SrZnSn(PO$_{4}$)$_{2}$ (P$\bar{1}$) by r2SCAN → a-axis hole effective mass 1.3 m_0, effective hole mass along a direction 7 degrees from the crystallographic b axis 44 m_0